Calculated properties

Nb₃LiO₈ (Cmcm), substitutional tungsten on the niobium site, 8f site at (0, 0.13, 0.56), most favorable growth conditions for the defect; r2SCAN with HSE06 band edges (remark: further charges may be stable); formation energy with Fermi level at valence band top (charge +1): -3.31 eV; formation energy with Fermi level at valence band top (charge 0): 0.24 eV
LaMg2NbN4 (Pmn21), W on Nb's site, in the growth that favours it most; r2SCAN with HSE06 band edges (remark: further charges may be stable); formation energy with Fermi level at valence band top (charge +1): -2.20 eV; formation energy with Fermi level at valence band top (charge -1): 4.94 eV
ordered Mg₀.₅Cd₀.₅Se (R3m), cadmium interstitial, growth conditions most conducive to defect formation; r2SCAN+rVV10 with HSE06 band edges (remark: further charges may be stable); formation energy with Fermi level at valence band top (charge +2): -1.55 eV; formation energy with Fermi level at valence band top (charge +1): 0.62 eV
I-WCu₂S₄, antisite tungsten on the sulfur sublattice, growth conditions most conducive to defect formation; r2SCAN+rVV10 with HSE06 band edges (remark: further charges may be stable); formation energy with Fermi level at valence band top (charge +3): 6.64 eV
NbCuO₃ (C2/m), substitutional magnesium on the copper site, most favourable growth environment for this defect, position 4i, (x, y, z) = (0.22, 0, 0.21); r2SCAN with HSE06 band edges (remark: further charges may be stable); formation energy with Fermi level at valence band top (charge +1): 0.13 eV
Ga₃ZnON₃ (P1), substitutional gadolinium on the zinc site, Wyckoff 1a, (x, y, z) = (0.66, 0.84, 0.75), μ_i fixed by the compound's decomposition products; r2SCAN with HSE06 band edges (remark: further charges may be stable); formation energy with Fermi level at valence band top (charge +1): 0.78 eV; formation energy with Fermi level at valence band top (charge 0): 3.36 eV
YRbO₂ (R3̄m), substitutional chlorine on the oxygen site, growth conditions most conducive to defect formation; r2SCAN with HSE06 band edges (remark: further charges may be stable); formation energy with Fermi level at valence band top (charge +1): -1.06 eV
Mo₄ThRb₄O₁₆ (C2/c), oxygen interstitial, growth conditions most conducive to defect formation; r2SCAN with HSE06 band edges; formation energy with Fermi level at valence band top (charge +2): 0.34 eV; formation energy with Fermi level at valence band top (charge +1): 0.48 eV
2H-NiBaO₃, substitutional yttrium on the barium site, growth conditions most conducive to defect formation; r2SCAN with HSE06 band edges (remark: further charges may be stable); formation energy with Fermi level at valence band top (charge +1): -0.18 eV; formation energy with Fermi level at valence band top (charge 0): 2.13 eV
Bi₇Ba₁₀Sb₃O₃₀ (P1̄), hydrogen at an interstitial site, growth conditions most conducive to defect formation; r2SCAN with HSE06 band edges (remark: further charges may be stable); formation energy with Fermi level at valence band top (charge +1): 0.26 eV
MgCd3O4 (Pmmm), Cd on Mg's site, in the growth that favours it most; r2SCAN with HSE06 band edges (remark: Its formation energy is below zero at every Fermi level, so either the crystal takes up this defect in bulk, or a competing phase that would limit it isn't listed); formation energy with Fermi level at valence band top (charge 0): -0.55 eV
TaScO₄ (Pnc2), oxygen interstitial, growth conditions most conducive to defect formation; r2SCAN with HSE06 band edges (remark: further charges may be stable); formation energy with Fermi level at valence band top (charge +3): 0.69 eV; formation energy with Fermi level at valence band top (charge +2): 0.50 eV
PdNa₂O₂ (Immm), substitutional calcium on the sodium site, growth conditions most conducive to defect formation; r2SCAN with HSE06 band edges (remark: further charges may be stable); formation energy with Fermi level at valence band top (charge +1): -0.13 eV
ordered Mg₀.₅Cd₀.₅O (R3m), substitutional promethium on the cadmium site, growth conditions most conducive to defect formation; r2SCAN with HSE06 band edges (remark: further charges may be stable); formation energy with Fermi level at valence band top (charge 0): 0.77 eV
TiGeO₄ (Cmmm), substitutional niobium on the titanium site, growth conditions most conducive to defect formation; r2SCAN with HSE06 band edges (remark: further charges may be stable); formation energy with Fermi level at valence band top (charge +1): -2.46 eV; formation energy with Fermi level at valence band top (charge 0): 0.28 eV
beta-AlAgO₂, substitutional manganese on the aluminum site, in equilibrium with the competing phases the host would decompose into; r2SCAN with HSE06 band edges (remark: further charges may be stable); formation energy with Fermi level at valence band top (charge +2): -0.32 eV; formation energy with Fermi level at valence band top (charge +1): 0.42 eV
LaGeBO5 (P31), Al on Ge's site, in the growth that favours it most; r2SCAN with HSE06 band edges; formation energy with Fermi level at valence band top (charge 0): 2.05 eV; formation energy with Fermi level at valence band top (charge -1): 3.23 eV
CdCN2 (R-3m), interstitial Cd, in equilibrium with the phases into which the crystal would decompose; r2SCAN with HSE06 band edges (remark: further charges may be stable); formation energy with Fermi level at valence band top (charge +2): 0.81 eV
BaCaGa4O8 (Imm2), La on Ba's site, in the growth that favours it most; r2SCAN with HSE06 band edges (remark: further charges may be stable); formation energy with Fermi level at valence band top (charge +1): -2.73 eV
Ba₃NF₃ (P2₁/m), barium interstitial, in equilibrium with the competing phases the host would decompose into; r2SCAN with HSE06 band edges; formation energy with Fermi level at valence band top (charge +2): -0.98 eV
VBiO₄ (Pbcn), substitutional molybdenum on the vanadium site, growth conditions most conducive to defect formation; r2SCAN with HSE06 band edges (remark: further charges may be stable); formation energy with Fermi level at valence band top (charge +1): -2.58 eV
Bi2W2O9 (Pbcn), interstitial Bi, in the growth that favours it most; r2SCAN with HSE06 band edges; formation energy with Fermi level at valence band top (charge +1): -1.27 eV
Nb₂P₄O₁₅ (P2₁), substitutional tantalum on the niobium site, 2a site, fractional coordinates 0.2, 0, 0.4, growth limit where the defect forms most readily; r2SCAN with HSE06 band edges (remark: further charges may be stable); formation energy with Fermi level at valence band top (charge 0): 0.22 eV
Sr2Bi2O7 (Imma), interstitial Sr, in equilibrium with the phases into which the crystal would decompose; r2SCAN with HSE06 band edges (remark: further charges may be stable); formation energy with Fermi level at valence band top (charge +2): -0.31 eV; formation energy with Fermi level at valence band top (charge +1): 1.31 eV